First-principles data

When K3Sb [P63/mmc] (at 2 GPa) is calculated with GLLB-SC, the electron effective mass m* is 0.27 m_e. We ran r²SCAN+D4 on MgSiSb2 [Pna21] and found that its electron effective mass m* is 0.37 m_e. When LiVF₃ [R-3, No. 148] ((0001)-plane biaxial strain: +0.5%) is calculated with WC (remark: doubtful), the electron effective mass m* is 4.51 m_e. We ran GFN1-xTB (tight binding) on ZrSi₄C₅ [R3m, No. 160] and found that its electron effective mass m* is 3.58 m_e.